First-principles data

Within DD-r2SCAN, Ru on Al's site in wurtzite AlN [P63mc] (net spin 1 μB at charge +2 and 0 μB at charge +1) (remark: such values missed their lab check) is found to have an emission width at 0 K (electron capture at charge +2) of 0.55 eV and an emission width at 0 K (hole capture at charge +1) of 0.52 eV.

the intrinsic stacking fault on (1 1 1) with displacement vector 1/6[1 1 -2] in fcc Cu was studied in DFT-r2SCAN, where its radius of the largest interstitial hole, to the nearest nucleus equals 1.79 Å.

Within DFT (LDA), ZnO in the flat-layer P6_3/mmc-type hexagonal structure (planarity imposed), 25% of cation sites occupied by Sr (σ = 0, single SQS configuration, Zn₃₆Sr₁₂O₄₈) (remark: not checked against measurements) is found to have a lattice constant a of 3.531 Å and a lattice constant c of 4.703 Å.

Within DFT-r2SCAN, a Hᵢ-Si(Hf) pair in baddeleyite-type HfO₂ (q = -1) is found to have a Bader charge of O (mean over 2 atoms 2.0 Å from the defect's centre) of -1.50 e, a Bader charge of O (one atom 2.1 Å from the defect's centre) of -1.49 e, a Bader charge of O (mean over 4 atoms 2.5 Å from the defect's centre) of -1.29 e, a Bader charge of Hf (mean over 2 atoms 3.4 Å from the defect's centre) of 2.63 e, a Bader charge of Hf (mean over 2 atoms 3.5 Å from the defect's centre) of 2.65 e and a Bader charge of Hf (one atom 3.6 Å from the defect's centre) of 2.64 e.

Within optB88-vdW//rev-vdW-DF2, decomposition of adsorbed CH₂CH to adsorbed CH₂ and adsorbed CH on the Co(0001) surface (remark: not checked against measurements) is found to have a reaction energy (each species adsorbed separately) of 0.11 eV.

Within r2SCAN+rVV10, H2 adsorbed on amorphous SiO2 with 4.1 OH per nm² (coverage 0.69 per nm², intact) (remark: this method missed its lab check; one small patch, and a learned potential made the glass; the surface is metastable, as it has a lower form) is found to have an adsorption energy (negative if bound) of -0.11 eV.

the gas-phase reaction Hf(OMe)4 + NH3 → Hf(NH2)(OMe)3 + MeOH was studied in ωB97M-V//PBE0-D3(BJ) (remark: not checked against measurements; the saddle lies below the separated products; the barrier from the reactants' complex may be much higher), where its activation enthalpy at 298 K (one step, from separated reactants) equals 35.2 kJ/mol, its Gibbs energy of activation at 298 K and 1 bar (one step, from separated reactants) equals 78 kJ/mol, its Gibbs energy of activation at 500 K and 1 bar (one step, from separated reactants) equals 106 kJ/mol and its Gibbs energy of activation at 700 K and 1 bar (one step, from separated reactants) equals 133 kJ/mol.

The reaction PH3(g) + H* → PH2* + H2(g) (exchange with a surface group; the two bonds swap partners) at a surface Ge atom next to Ge on H-passivated Si(001)-(2×1) (2.36 nm² supercell) was studied in ωB97M-V//r2SCAN+rVV10 (remark: not checked against measurements), where its adsorption energy before reaction (negative if bound) equals -0.28 eV, its reaction energy (from the separated reactants to the separated products) equals -0.25 eV, its reaction energy (from the separated reactants to the adsorbed products, before desorption) equals -0.29 eV and its desorption energy of the gaseous product equals 0.05 eV.

The reaction GeH4(g) → GeH3* + H* (dissociative adsorption; GeH3 goes to the Sn atom and H to the Ge atom) at neighbouring atoms of two dimers in one row (bare Ge and bare Sn) on clean Ge(001)-2×1 (2.56 nm² cell) was studied in transition-state theory on r2SCAN+rVV10 (remark: this method missed its lab check on barriers), where its log10 of the rate of crossing the barrier in s⁻¹ (from the gas at 1 Torr, per free site, 300 °C) equals -0.2, its log10 of the rate of crossing the barrier in s⁻¹ (from the gas at 1 Torr, per free site, 400 °C) equals 0.3, its log10 of the rate of crossing the barrier in s⁻¹ (from the gas at 1 Torr, per free site, 500 °C) equals 0.6, its log10 of the rate constant of crossing the barrier in s⁻¹ (from the adsorbed state, 300 °C) equals 6.2, its log10 of the rate constant of crossing the barrier in s⁻¹ (from the adsorbed state, 400 °C) equals 7.1 and its log10 of the rate constant of crossing the barrier in s⁻¹ (from the adsorbed state, 500 °C) equals 7.8.

gaseous MoH2Cl2 (name: dichlorodihydridomolybdenum) was studied in B2GP-PLYP-D3(BJ)//ωB97X-D3(BJ) (remark: not checked against measurements), where its vertical ionization energy equals 8.90 eV, its vertical electron affinity equals 1.74 eV, its adiabatic electron affinity equals 2.35 eV and its anion vertical detachment energy equals 2.81 eV.

the gas-phase dissociation TiF2(OH)⁺ → TiF2 + OH⁺ was studied in ωB97M-V//ωB97X-D3(BJ) (remark: not checked against measurements), where its dissociation energy at 0 K equals 9.38 eV.

The reaction Si2H6(g) + H* → SiH3* + SiH4(g) (exchange with a surface group; the molecule's Si atom gives one of its own H atoms to the leaving group, and takes the surface's) at a surface Si atom on Si(001)-(2×1)-H surface with the in-plane lattice strained −1.5% from its unstrained value (2.29 nm² supercell) was studied in transition-state theory on ωB97M-V//r2SCAN+rVV10 with a CCSD(T) cluster correction (remark: not checked against measurements), where its log10 of the rate of crossing the barrier in s⁻¹ (from the gas at 1 Torr, per free site, 400 °C) equals -9.6, its log10 of the rate of crossing the barrier in s⁻¹ (from the gas at 1 Torr, per free site, 600 °C) equals -6.8, its log10 of the rate of crossing the barrier in s⁻¹ (from the gas at 1 Torr, per free site, 800 °C) equals -5.0, its log10 of the rate of crossing the barrier in s⁻¹ (from the gas at 1 Torr, per free site, 1000 °C) equals -3.7, its log10 of the rate constant of crossing the barrier in s⁻¹ (from the adsorbed state, 400 °C) equals -2.2 and its log10 of the rate constant of crossing the barrier in s⁻¹ (from the adsorbed state, 600 °C) equals 1.2.

gaseous SnF3Cl⁺ (doublet, cation of: chlorotrifluorotin) was studied in ωB97X-D3(BJ), where its zero-point energy equals 0.188 eV, its lowest harmonic wavenumber equals 51 cm-1 and its highest harmonic wavenumber equals 746 cm-1.

Within CCSD(T)//ωB97X-D3(BJ), the gas-phase dissociation SeH(NHMe) → Se(NHMe) + H (remark: not checked against measurements) is found to have a bond dissociation energy at 0 K of 2.80 eV.

Within r2SCAN-D4//ωB97X-D3(BJ), gaseous FeCp(SiH3)(CO) (name: carbonyl(cyclopentadienyl)(silyl)iron) (remark: not checked against measurements; a ground state's spin is unsure) is found to have an adiabatic ionization energy (the cation is rearranged) of 6.76 eV.

Within DFT-r2SCAN, an O atom (bonded to 3 Zn; 3.44 Å from the defect) at an O vacancy (charge +2; the missing O was bonded to 3 In and 1 Zn; nearest metals In at 2.3 Å, Zn at 2.5 Å, In at 2.7 Å, In at 3.2 Å and In at 3.3 Å) in amorphous In-Zn-O with In:Zn = 1:2 (remark: such values missed their lab check; a learned potential made the glass) is found to have a quadrupole coupling C_Q of ¹⁷O of 4.70 MHz and a field-gradient asymmetry η of 0.15.